Simulation summary

Compound; Case; Functional; Remark; Infrared intensity per cell, sum of the two in-plane polarizations [km/mol]
α-cristobalite SiO2(101) with 4.9 single silanols per nm²; band of the antisymmetric Si-O stretch of O bonded to two Si (one mode per cell) at the reacting site before the step O-SiMe3* + ZnEt2 → O-ZnEt* + SiMe3Et (earlier: SiMe3(NMe2) binds at O-H and loses NMe2 as HNMe2), 1.6 nm² cell; GGA-PBEsol; "not checked against measurements; rough, from few k-points"; 10